With DD-PBE0 on HSE06 geometries, we obtain for a Zr atom occupying an Y lattice site neighboring a Hf atom occupying an Y lattice site (ZrY–HfY) in cubic O3Y2 (Ia-3) (charge +1, spin 1/2, on the Y site with 6 O at a mean 2.28 Å and the Y site with 6 O at a mean 2.28 Å, about C1 symmetry, nucleus: Y with 6 O at 2.24 to 2.36 Å, 3.83 Å from the atom with the most spin) a net spin on the atom (in its Voronoi cell) of 0.084 electrons.
With DFT-HSE06, we obtain for a N-site vacancy neighboring a S atom occupying a N lattice site (VN–SN) in AlN (charge +1, spin 1/2, about C1 symmetry, nucleus: S with 4 Al at 2.21 to 2.27 Å, part of the defect, 2.27 Å from the atom with the most spin) (remark: the isotropic part lacks core polarization) an isotropic ³³S hyperfine coupling a of 2.04 MHz and an axial ³³S hyperfine coupling b (A∥ = a + 2b) of 0.11 MHz.